Computed values

CuInSiTe4 in I-4, Cd substituting for In, 1 in 5 by SCAN+rVV10 (remark: doubtful: it includes the strain energy of another functional's geometry) → ΔE_sub 0.4 eV
Pb7S3SeTe3 in Cm, No. 8, point defect Bi_Pb (site 4 of 7), on 1 of 21 sublattice sites by r2SCAN → ΔE_sub 1.3 eV